DFT results

| compound | symmetry | functional | ab-plane electron-phonon resistivity at room temperature [μΩ cm] | c-axis ρe-ph at room temperature [μΩ cm] | electron-phonon mass enhancement parameter λ | average distance an electron travels between collisions at room temperature [nm] |
|---|---|---|---|---|---|---|
| Ti2SbS | No. 160 | r2SCAN | 30.88 | 29.40 | 0.443 | 4.712 |
| ScHfN2 | P63/mmc | r2SCAN | 26.51 | 13.27 | 0.468 | 6.854 |
| ordered Hf1.5Zr0.5VN3 | No. 187 | r2SCAN | 111.0 | 110.1 | 0.893 | 1.562 |
| In3P2As | No. 164 | PBEsol | 29.37 | 28.48 | 0.878 | 4.009 |